Simulation summary

[MS2] ordered Ga₀.₇₅Al₀.₂₅P₀.₅As₀.₅ (010) surface in Cm, #8, thickness t = 4.0 Å (remark: doubtful: it includes the strain energy of another functional's geometry): surface energy = 0.66 J/m2
[r2SCAN meta-GGA] In₂AuSb₂ (001) surface in P2/c, #13, thickness t = 8.6 Å (remark: doubtful: it includes the strain energy of another functional's geometry): surface energy = 0.27 J/m2
[PBE+D3(BJ)] CuO (101) surface in P4₂/mmc, #131, thickness t = 5.1 Å (remark: doubtful: it includes the strain energy of another functional's geometry): surface energy = 0.86 J/m2
[GGA-PBEsol] PtZrSi (110) surface in F4̄3m, #216, thickness t = 4.3 Å: surface energy = 2.08 J/m2
[GGA-PBEsol] GaCu₂ScO₄ (112̄0) surface in P3̄m1, #164, thickness t = 7.7 Å: surface energy = 1.02 J/m2
[DFT-LDA] D019 SnMg₃ (0001) surface, thickness t = 5.2 Å (remark: doubtful: it includes the strain energy of another functional's geometry): surface energy = 0.72 J/m2
[PET-OMAD-S (machine-learned potential)] TaTiSi₄ (001) surface in P2/c, #13, thickness t = 6.2 Å: surface energy = 2.62 J/m2
[PW91] GaIn₂As₃ (100) surface in I4̄m2, #119, thickness t = 6.3 Å (remark: doubtful: it includes the strain energy of another functional's geometry): surface energy = 0.51 J/m2
[GGA-PBEsol] PdCoSi₂ (001) surface in P2₁, #4, thickness t = 9.2 Å: surface energy = 1.51 J/m2
[SevenNet-0 (machine-learned potential)] cubic TiC (001) surface, thickness t = 8.6 Å: surface energy = 1.91 J/m2; vs lab value: TiC (Fm-3m): mean surface energy = 1.19 J/m² (face)
[r2SCAN meta-GGA] ordered NiGa₀.₅Al₀.₅ (110) surface in Fm3̄m, #225, thickness t = 6.1 Å: surface energy = 1.54 J/m2
[WC] CrTiO₄ (010) surface in Cmmm, #65, thickness t = 6.5 Å (remark: doubtful: it includes the strain energy of another functional's geometry): surface energy = 0.60 J/m2